Computed values

crystal  space group  method  result
Sr3ZnON2  P4/mmm, #123  DFT-r2SCAN  C11 137 GPa; C12 38.5 GPa; C13 43.0 GPa; C33 191 GPa; C44 31.0 GPa; C66 53.9 GPa
La6P5  C2/m, #12  r2SCAN+rVV10  C46 15.7 GPa
C32H36N8O2Tl2  P-1, #2  r2SCAN+rVV10  C24 2.3 GPa; C25 -1.3 GPa; C26 -0.1 GPa; C34 -0.3 GPa; C35 2.4 GPa; C36 -0.7 GPa
Ca4P2Te  Fd-3m  r2SCAN+rVV10  C11 44.2 GPa; C12 36.2 GPa; C44 15.4 GPa
Sc2Hf2Sn2N  I4/mmm, #139  DFT-r2SCAN  C11 200 GPa; C12 75.8 GPa; C13 53.6 GPa; C33 196 GPa; C44 28.1 GPa; C66 54.9 GPa
C10H14N3NaO5S  P-1, #2  r2SCAN+rVV10  C11 39.7 GPa; C12 16.2 GPa; C13 21.9 GPa; C22 27.7 GPa; C23 15.9 GPa; C33 43.6 GPa
Cu2NiPS4  I-4  DFT-r2SCAN  C11 120 GPa; C12 69.5 GPa; C13 71.8 GPa; C33 124 GPa; C44 38.9 GPa; C66 36.5 GPa
InAsO4  Pnma  DFT-r2SCAN  C44 53.7 GPa; C55 33.9 GPa; C66 56.7 GPa
La3Cu  Cmcm, #63  DFT-r2SCAN  C11 51.3 GPa; C12 14.5 GPa; C13 22.6 GPa; C22 53.0 GPa; C23 26.3 GPa; C33 52.8 GPa
MgMnF4  P2_1/c, #14  r2SCAN+U  C44 53.6 GPa; C55 41.0 GPa; C66 71.8 GPa; C15 17.4 GPa; C25 -6.5 GPa; C35 18.2 GPa
Ca2CuFeO3S  P4/nmm, #129  DFT-r2SCAN  C11 187 GPa; C12 93.1 GPa; C13 69.5 GPa; C33 154 GPa; C44 52.9 GPa; C66 69.5 GPa
YCuW2O8  P2/c, #13  DFT-r2SCAN  C46 13.5 GPa
Lu3Y5O12  P1, #1  DFT-r2SCAN  C11 258 GPa; C12 103 GPa; C13 102 GPa; C22 250 GPa; C23 110 GPa; C33 252 GPa
HoB2C2  P4/mbm, #127  DFT-r2SCAN  C11 541 GPa; C12 221 GPa; C13 41.0 GPa; C33 243 GPa; C44 96.6 GPa; C66 184 GPa
Ta4WRu  P4/mmm, #123  DFT-r2SCAN  C11 378 GPa; C12 198 GPa; C13 173 GPa; C33 364 GPa; C44 92.0 GPa; C66 86.1 GPa
MnTiVSe2S2  Cm  DFT-r2SCAN  C44 38.9 GPa; C55 33.2 GPa; C66 43.2 GPa; C15 -2.7 GPa; C25 -2.0 GPa; C35 -9.0 GPa